Computed values

ordered BaCuCrTe0.5S2.5 (Pm) by DFT (r2SCAN) (remark: doubtful) => effective mass of electrons 0.98 m0
Ra2LaOsO6 (Fm-3m), (110) surface, 9.1 Å film by DFT (r2SCAN) (remark: not the ground state) => net magnetization 0.27 μ_B/atom
Ti2In2O7(110) slab (C2/m), 5.2 Å thick layer by DFT (PBEsol) => electron affinity χ 4.28 eV
B2 CuGd(110) slab, 9.7 Å thick layer by DFT (PBEsol) => net magnetization 3.61 μ_B/atom
ordered Na0.5Li0.5YF4 (Cmcm), neutral fluorine vacancy (VF) (next to 2 Y), 24 atoms per supercell by hybrid DFT (HSE06) => calculated width of the largest electronic gap close to EF 6.558 eV, calculated energy gap between occupied and unoccupied states 1.284 eV, total magnetization of the cell 1 μ_B, largest atomic spin magnetic moment 0.068 μ_B
NiPdTaTe3, neutral palladium on the nickel site (PdNi) in a sheet, 36 atoms per supercell by AM05 => E_vac − EF 4.41 eV
GaRhIr5Mo (Pmmm) by DFT (r2SCAN) => polycrystalline shear wave velocity 3.105 km/s, θD from the mean sound velocity 424.6 K
Hg3STe2(100) slab (I-4m2), 4.5 Å thick layer by DFT (PBEsol) => specific surface energy 0.14 J/m^2
Mn2WTa3, (101) thin film, ~12 Å thick ({310} of the parent cubic lattice) by HISS => DOS within ~0.2 eV of EF 0.312 states/eV per atom, spin polarisation of the electronic states near the Fermi level 37.57 %, largest atomic spin magnetic moment 4.212 μ_B
monoclinic Cu2GeS3 (Cc) by DFT (r2SCAN) => V/N 18.3 Å³ per atom
ScGeTaO6 (P42nm) by SCAN+rVV10 => calculated width of the largest electronic gap close to EF 2.823 eV, calculated energy gap between occupied and unoccupied states 2.823 eV
Ru9Sc18Mg25Ca2 (Cmmm), middle dopant–dopant configuration by DFT (r2SCAN) (remark: doubtful) => pair interaction energy (negative = attractive) -0.196 eV
RuCoSrGe2 (I-4m2) by hybrid DFT (HSE06) => DOS within ~0.4 eV of EF 0.320 states/eV per atom
Al6Sc2Y(10-10) slab (P6/mmm), 6.7 Å thick layer by DFT (PBEsol) => E_vac − EF 4.39 eV
MoTiZr2C4 (P-1), germanium at the carbon position (GeC) (next to 2 Mo, 1 Ti and 3 Zr), 1 of 16 replaced by r²SCAN+SOC => DOS within ~0.4 eV of EF 0.300 states/eV per atom
Mo2W5Ta (Pbam), neutral tungsten vacancy (VW) (site 1 of 3), vs. pure elements, 32 atoms/cell by r²SCAN+D3(BJ)-ATM (remark: doubtful) => defect formation energy 4.35 eV